Calculated properties

LAK on r²SCAN geometries predicts that an In atom (neighbours O at 2.00, 2.01, 2.03 and 2.09 Å; nearest metal Zn at 3.04 Å; 1.96 Å from the defect) at an O vacancy (charge +2; the missing O was bonded to 2 In and 1 Zn; nearest metals In at 2.0 Å, In at 2.1 Å, Zn at 2.8 Å, Zn at 3.5 Å and Ga at 3.6 Å) in a-InGaZnO4 (remark: such values missed their lab check, which had only other elements; a learned potential made the glass; includes a lasting rearrangement of the glass) has a ¹¹⁵In quadrupole coupling C_Q (eQV_zz/h) of -316 MHz and an EFG tensor asymmetry of 0.34.